compound, space group, method, remark, mixing enthalpy with respect to Pmma VPt and Pmma TaPt [meV atom⁻¹]
TaVPt2, "C2/m, #12", MS0, doubtful: it includes the strain energy of another functional's geometry, -17.44